1. HfScCu2Si2 (space group P21/m), +2.4% biaxial strain in the (100) plane, other dimensions held: r2SCAN mean distance to the closest neighbouring atom 2.545 angstrom, minimum first-shell distance around Cu 2.413 angstrom, maximum distance from Cu to its first-shell neighbors 3.093 angstrom
2. Ag3LaSb2 (space group P-3m1), +1.12% shear strain between [1-100] and [11-20]: r2SCAN mean distance to the closest neighbouring atom 2.907 angstrom, minimum first-shell distance around La 3.251 angstrom, maximum distance from La to its first-shell neighbors 3.274 angstrom
3. strontium squarate (SrC4O4) (space group I41/amd), on the lattice of CaC4O4: HSE06 mean distance to the closest neighbouring atom 1.361 angstrom, average of the 4 shortest interatomic distances from the Sr site 2.374 angstrom
4. SnSr3Te4 (space group Pmm2), +2% uniaxial strain along [001], other dimensions held: HSE06 mean distance to the closest neighbouring atom 3.248 angstrom, minimum first-shell distance around Sn 3.064 angstrom, maximum distance from Sn to its first-shell neighbors 3.670 angstrom